Calculated properties

A random solid solution of SrZr0.875Hf0.125O3 (space group Pnma) was studied in HSE06 hybrid DFT, where its computed E_gap equals 5.36 eV. Within r²SCAN+SOC, WMnP (space group Pnma) is found to have a W orbital magnetic moment (spin quantization axis along c) of -0.031 μB, a Mn orbital magnetic moment (spin quantization axis along c) of 0.059 μB and an orbital magnetic moment of tungsten with spins along the b axis of -0.009 μB. Within r2SCAN meta-GGA, Y5Au2Bi (space group I4/mcm) is found to have an electron count per formula unit in the interstitial region of 0.24. Al replacing Zn in Bi2ZnZrO6 (space group R3) (under the most favorable growth conditions for the defect) was studied in r²SCAN with HSE06 band edges, where its defect formation energy with E_F halfway between the VBM and CBM equals 0.24 eV. Hf replacing Al complexed with Cl replacing O in alpha-aluminium oxide was studied in HSE06 hybrid DFT (remark: the host may rearrange around Cl_O–Hf_Al(-2); the host may rearrange around Cl_O–Hf_Al(-3); some electrons of Cl_O–Hf_Al(-3) may be the host's own; a lower state of Cl_O–Hf_Al(-3) may be missing), where its (2−/3−) CTL above the VBM equals 8.00 eV and its (2−/3−) CTL below the CBM equals 0.12 eV. Within r2SCAN meta-GGA, KBe2B3O7 (space group C2/c) (at T = 600 K) is found to have a median group velocity v_g of the heat carriers in the direction of maximum thermal conductivity of 2.4 km s⁻¹ and a median phonon lifetime (heat-carrying modes, κ_max direction) of 1.2 ps. Within r2SCAN meta-GGA, Ir-193 Mossbauer data on NdIrGe (space group Pnma) is found to have a Mössbauer quadrupole splitting of iridium of 3.38 mm/s, a zz component of the Ir electric-field-gradient tensor in its principal axis system of 21.7 ×10²¹ V/m² and an EFG asymmetry parameter η at the Ir site of 0.20. A Ga monovacancy in CuHg2GaS4 (space group I-4) was studied in HSE06 hybrid DFT, where its (3+/2+) CTL above the VBM equals 0.13 eV and its (3+/2+) CTL below the CBM equals 0.85 eV. Within r²SCAN+rVV10, C12H14IN6O2S (space group P-1) is found to have an average volume per atom of 10.5 A^3/atom. Within r²SCAN with HSE06 band edges, Ge on Bi's site in Bi12GeO20 (space group I23) (in the growth that favours it most) is found to have a defect formation energy with E_F halfway between the VBM and CBM of 0.98 eV. Within r2SCAN meta-GGA, Y5InSi2 (space group I4/mcm) is found to have an E_f of -0.71 eV/atom. Within HSE06 hybrid DFT, AgNi6S8 (space group R-3) is found to have a computed E_gap of 0.23 eV.